{"formula": "HfTaO4", "sg": "P-42_1m", "xc": "PET-OMat-S (machine-learned potential)", "bulk modulus B0 [GPa]": 227}
{"formula": "Ni7Au2", "sg": "P-62m", "xc": "DFT (PBEsol)", "bulk modulus B0 [GPa]": 196}